Computed values

Compound; Symmetry; Case; Functional; Remark; Result
ordered Ga0.5Al0.5As0.5Sb0.5; R3m; at 1 gigapascals; PET-OMat-S (machine-learned potential); -; average volume per atom 26.2 Å3/atom
CrAl3O6; R3; -; DFT-HSE06; -; calculated energy band gap 5.36 eV
ordered Sn0.25Ge0.25Si0.5O2; P3m1; -; DFT-PBE; doubtful: it includes the strain energy of another functional's geometry; heat of formation -1.84 eV atom⁻¹
K3GdAs2S8; C2/c; -; PBE+U; -; highest spin moment of any atom 6.870 Bohr magnetons
Au3Hg2; C2/m; -; optB88-vdW; -; density of electronic states g(E) within roughly 0.2 eV on either side of the Fermi level 0.273 states/eV per atom
WSeTe; P3m1; -2.4% (0001) biaxial strain; PBE+rVV10L; -; average volume per atom 22.2 Å3/atom
InAlNSb; R3m; -1% (0001) biaxial strain; DFT-r2SCAN; -; density of electronic states g(E) within roughly 0.2 eV on either side of the Fermi level 0.234 states/eV per atom
HfNbC2; Pmmn; -; PET-OMat-S (machine-learned potential); -; average volume per atom 11.9 Å3/atom